HSE06 hybrid DFT run on Rb2KCoH6 (space group Fm-3m), neutral H interstitial, 40-atom cell finished: calculated largest gap near E_F = 3.761 eV, calculated energy gap between occupied and unoccupied states = 0.000 eV